{"compound": "copper(I) hexafluoroantimonate", "space_group": "No. 163", "system": "Ag_Cu, 1 in 6", "method": "PBEsol", "density of states N(E) averaged over approximately EF ± 0.4 eV [states/eV per atom]": 0.467}
{"compound": "ordered LaAu2Ga1.5Al0.5", "space_group": "No. 21", "system": "Zn_Au (site 2 of 3), 1 in 12", "method": "r2SCAN", "unit-cell edge length a [angstrom]": 6.277, "cell parameter along the b axis [angstrom]": 6.279, "cell length c [angstrom]": 10.51, "average distance from the impurity site to the 4 nearest atoms [angstrom]": 2.596, "per-atom volume change ΔV/V0 [%]": -0.490}
{"compound": "Cr2Mn", "system": "(0001) film, about 12 Å thick ({111} on the underlying cubic axes)", "method": "LDA", "density of states N(E) averaged over approximately EF ± 0.2 eV [states/eV per atom]": 1.368}
{"compound": "Hf3S2SeTe3", "space_group": "No. 8", "system": "Bi_Hf (next to 2 S, 1 Se and 3 Te), 1 in 9", "method": "OFR2", "density of states N(E) averaged over approximately EF ± 0.4 eV [states/eV per atom]": 0.204}